(100) Ni<sub>2</sub>InSb surface in Pmn2<sub>1</sub>, #31, 7.7 Å slab by PBEsol → surface energy 1.25 J/m²
Sn2GeSeTe2 in P21/m, (010) surface, 8.7 Å film by PBE → surface energy 0.17 J/m²
(0001) hexagonal NbSi<sub>2</sub> surface, 6.6 Å slab by PBEsol → surface energy 2.51 J/m²
(11-20) NaMoO<sub>2</sub> surface in R-3m, #166, 7.1 Å slab by RPBE (remark: doubtful: it includes the strain energy of another functional's geometry) → surface energy 0.84 J/m²
RbTlSnF6 in P3m1, (11-20) surface, 6.2 Å film by PET-OMAD-S (machine-learned potential) → surface energy 0.21 J/m²
(001) SnGeO<sub>4</sub> surface in P-42<sub>1</sub>m, #113, 6.1 Å slab by rigid-ion Morse (force field) → surface energy 1.76 J/m²
(010) TaNbC<sub>2</sub> surface in R-3m, #166, 6.3 Å slab by PET-OMat-S (machine-learned potential) → surface energy 2.85 J/m²
(0001) ilmenite-type LiNbO<sub>3</sub> surface, 9.4 Å slab by PBEsol → surface energy 0.28 J/m²